Calculated properties

Q: What does r²SCAN+U, Reuss's bound at 300 K give for Mo2O3 (R-3c, #167)?
A: The r2SCAN+U Reuss bulk modulus B_R at room temperature is 191.3 GPa.

Q: What does r²SCAN+U, Reuss's bound at 300 K give for Ca2F6Mn (P-3m1, #164)?
A: The r2SCAN+U Reuss bulk modulus B_R at room temperature is 87.5 GPa.